With DFT-r2SCAN, we obtain for the (311) facet of TiRu2Ge [No. 225] a surface energy per unit area of 2.85 J m-2.

With RPA, on RPBE's structures, we obtain for the (0001) facet of Cu2HfScAs3 [No. 160] (sites: 1) an adsorption energy of OH in the random phase approximation of 1.15 eV.

With RPBE, we obtain for the (112) surface of La5In3O [I4/mcm] a N adsorption energy (RPBE) of -2.15 eV.

With DFT-r2SCAN, we obtain for the (10-12) facet of TaTi3O2 [No. 187] a surface energy per unit area of 2.02 J m-2.

Calculations on Sr2LaVO3N2 [P21/c] with DFT-r2SCAN yield a B_0 of 87 GPa.

Calculations on the (111) facet of monoclinic double perovskite HfMgLa2O6 with DFT-r2SCAN yield a surface energy per unit area of 1.29 J m-2.

Calculations on gadolinium(III) oxide [No. 167] with DFT-r2SCAN yield a B_0 of 137 GPa. In the lab, Gd2O3 (cubic C-type, Ia-3) shows a bulk modulus of 134 GPa (pressure derivative fixed at 4).

With r²SCAN+U+rVV10, we obtain for Cu13O7 [No. 13] a ρ of 6.19 g/cm3, an energy relative to competing phases of 19 meV atom⁻¹ and a DOS at the Fermi level of 0.02 per eV per atom.

Calculations on MgIn2(P2S6)2 [P2] with r²SCAN+rVV10 yield a formation energy per atom of -0.59 eV/atom.

With DFT-r2SCAN, we obtain for the (001) facet of Ni3LuB2 [No. 65] (NM calculation) a surface energy per unit area of 2.08 J m-2.

Calculations on Cs5As3O10 [P41212] with r²SCAN+rVV10 yield a ρ of 4.73 g/cm3 and a cohesive energy per atom of 4.15 eV/atom.

With DD-r²SCANH with spin-orbit coupling, we obtain for Ca5TeS4 [R-3m] a DD-r2SCANH minimum direct gap minus fundamental gap of 1.18 eV.

Calculations on the (110) facet of Sn8FeMn2Mo [No. 89] with DFT-r2SCAN (remark: on the second side of (110), next to Mn and Mo) yield a r2SCAN energy of H2 fragments coadsorbed on neighboring sites of -1.07 eV.

Calculations on InIrRuHf [No. 131] with DFT-r2SCAN yield a volume of 16.7 Å³/atom.

Calculations on BaSrC3 [Cm] with r²SCAN+rVV10 yield a magnetic moment of 0.00 μB/atom.

With DFT-r2SCAN, we obtain for Mg2P3Br [C2/c] a formation energy per atom of -0.76 eV/atom.